First-principles data

CrBi3As in P-1 by r2SCAN+rVV10 → net spin moment 0.23 μ_B/atom
Ag₃AlP₂ in No. 122 by r2SCAN+rVV10 → net spin moment 0.00 μ_B/atom
SiO2 in I-43m by r2SCAN+rVV10 → net spin moment 0.00 μ_B/atom
Ni₃Fe₃O₈ in No. 74 by r2SCAN+U → net spin moment 0.00 μ_B/atom
LaHf3As4 in Pbam by r2SCAN+rVV10 → net spin moment 0.00 μ_B/atom
MoAu5P4 in P-1 by r2SCAN+rVV10 → net spin moment 0.00 μ_B/atom
La₂Cr₂B₃ in No. 111 by DFT-r2SCAN → net spin moment 0.00 μ_B/atom
VCuSi₂ in No. 129 by DFT-r2SCAN → net spin moment 0.00 μ_B/atom
Mg₄NiMn₃O₈ in No. 166 by r2SCAN+U → net spin moment 0.00 μ_B/atom
Ge₃N₄ in No. 11 by DFT-r2SCAN → net spin moment 0.00 μ_B/atom
In₂RuVO₈ in No. 13 by DFT-r2SCAN → net spin moment 0.00 μ_B/atom
PdTe4 in C2/c by r2SCAN+rVV10 → net spin moment 0.00 μ_B/atom
Ag2AlSn3Ge3 in P-3m1 by DFT-r2SCAN → net spin moment 0.00 μ_B/atom
Pd₃Se₄ in No. 227 by DFT-r2SCAN → net spin moment 0.00 μ_B/atom
Bi₂NiO₅ in No. 19 by r2SCAN+U+rVV10 → net spin moment 0.00 μ_B/atom
Mn₂TiWO₆ in No. 14 by r2SCAN+U → net spin moment 0.00 μ_B/atom
BaCuFeF₆ in No. 62 by r2SCAN+U (remark: the magnetic order is undecided) → net spin moment 0.56 μ_B/atom
LiBiO₂ in No. 99 by r2SCAN+rVV10 → net spin moment 0.00 μ_B/atom
Cs₃CdO₂(NO₃) in No. 2 by DFT-r2SCAN → net spin moment 0.00 μ_B/atom
CrAgGe₂ in No. 123 by DFT-r2SCAN (remark: the magnetic order is undecided) → net spin moment 0.14 μ_B/atom
Al2TeS5 in P-1 by r2SCAN+rVV10 → net spin moment 0.00 μ_B/atom
AlGe3N5 in P21 by DFT-HSE06 → net spin moment 0.00 μ_B/atom
NaSrOsSiO6 in F-43m by DFT-HSE06 → net spin moment 0.00 μ_B/atom
Cu₂MoTe₅ in No. 2 by r2SCAN+rVV10 → net spin moment 0.00 μ_B/atom